DFT results

## fluorinated monoclinic HfO2(-111), with 18.3 F per nm², surface F atom (bonded to Hf, and to Mo of the adsorbate; level with the adsorbate-free surface's top heavy atom) beside intact adsorbed MoOCl4, coverage 0.76 per nm²
r²SCAN+rVV10 results
remark: the surface is metastable, as it has a lower form
bond length F-Hf: 1.94 Å
bond length F-Mo (to the adsorbate): 2.46 Å